- reaction [Cu(C2H7NO)(H2O)4]²⁺ + C2H7NO ⇌ [Cu(C2H7NO)2(H2O)2]²⁺ + 2 H2O in aqueous solution, ligand, in any protonation state: ethanolamine: ωB97M-V/C-PCM//B3LYP-D4 with no outer waters (remark: the same calculation in ωB97M-V/SMD missed its lab check) log10 K_assoc at T = 25 °C 9.6
- reaction [HfCl3(H2O)5]⁺ + Cl⁻ ⇌ [HfCl4(H2O)2] + 3 H2O in aqueous solution: ωB97M-V/SMD//B3LYP-D4 with no outer waters (remark: this method missed its lab check; the method's mean absolute error on like measurements is 8.1 log units) log10 K_assoc at T = 25 °C 11.2, standard Gibbs free energy of reaction at 25 °C -64.2 kJ/mol
- displacement of 2 H2O from [Ni(H2O)6]²⁺(aq) by C5H7O2⁻(aq) to form [Ni(C5H7O2)(H2O)4]⁺(aq), ligand, in any protonation state: acetylacetonate: ωB97M-V/SMD//B3LYP-D4 with no outer waters (remark: this method missed its lab check; the method's mean absolute error on like measurements is 8.1 log units) log10 K_assoc at T = 25 °C 16.3, standard Gibbs free energy of reaction at 25 °C -93.3 kJ/mol
- [Y(H2O)8]³⁺ + NO3⁻ ⇌ [Y(NO3)(H2O)7]²⁺ + H2O in water, ligand, in any protonation state: nitrate: ωB97M-V/SMD//B3LYP-D4 with no outer waters (remark: this method missed its lab check; the method's mean absolute error on like measurements is 8.1 log units) log10 K_assoc at T = 25 °C 2.0, standard Gibbs free energy of reaction at 25 °C -11.3 kJ/mol
- reaction [Pd(H2O)4]²⁺ + C2H7NO ⇌ [Pd(C2H7NO)(H2O)2]²⁺ + 2 H2O in aqueous solution, ligand, in any protonation state: ethanolamine: DLPNO-CCSD(T)/CBS//B3LYP-D4 plus ωB97M-V/SMD solvation with no outer waters (remark: the same calculation in ωB97M-V/SMD missed its lab check; the method's mean absolute error on like measurements is 9.5 log units) log10 K_assoc at T = 25 °C 19.2
- formation of [Ru(C2H3O2)2(H2O)4]⁺ from [Ru(C2H3O2)(H2O)5]²⁺ and C2H3O2⁻ with release of H2O in aqueous solution, ligand, in any protonation state: acetate: ωB97M-V/SMD//B3LYP-D4 with 12 explicit outer waters (remark: this method missed its lab check; the method's mean absolute error on like measurements is 1.8 log units; a structure keeps a stray imaginary mode) log10 K_assoc at T = 25 °C 4.6, standard Gibbs free energy of reaction at 25 °C -26.4 kJ/mol
- [Ce(H2O)8]^3+ + C4H4O6^2- = [Ce(C4H4O6)(H2O)6]^+ + 2 H2O (aqueous), ligand, in any protonation state: L-tartrate: PBE0-D3(BJ)/SMD//B3LYP-D4 with 12 explicit outer waters (remark: the same calculation in ωB97M-V/SMD missed its lab check; the method's mean absolute error on like measurements is 2.2 log units) log10 K_assoc at T = 25 °C 4.6
- ligand substitution reaction [Ga(NH2OH)(H2O)5]³⁺ + NH2OH → [Ga(NH2OH)2(H2O)4]³⁺ + H2O in water, ligand, in any protonation state: hydroxylamine: ωB97M-V/SMD//B3LYP-D4 with 12 explicit outer waters (remark: this method missed its lab check; the method's mean absolute error on like measurements is 1.8 log units) log10 K_assoc at T = 25 °C 5.1, standard Gibbs free energy of reaction at 25 °C -29.3 kJ/mol